Computed values

| Formula | Case | Method | Remark | net growth per cycle (GPC) of Ir at 400 °C [atoms/nm²] |
|---|---|---|---|---|
| (EtCp)Ir(CHD)/NH3 thermal ALD process for Ir on Ir(100) | doses: 10 Pa for 2 s then 100 Pa for 10 s, with 5 s purges, chd: 1,3-cyclohexadiene | a mean-field microkinetic model on r²SCAN+rVV10//rev-vdW-DF2 (worse than guessing on published processes) | this model missed its lab check; the model has no sink for the precursor's carbon, so any that stays limits growth; self-limited growth | 0.42 |